Calculated properties

[rev-vdW-DF2] reaction Ru(PhEt)(chd)* + O* → Ru(cyclo[C(CHCH3)CHCHCHCHCH])(chd)* + OH* on Ru(0001) precovered with 7.5 O per nm², 1.59 nm² cell, PhEt: ethylbenzene, chd: 1,3-cyclohexadiene (remark: this method missed its lab check on clean surfaces' barriers; the clean surface's cell may differ in width): ΔE_TS relative to the clean surface (gas-phase reference for both) = 1.32 eV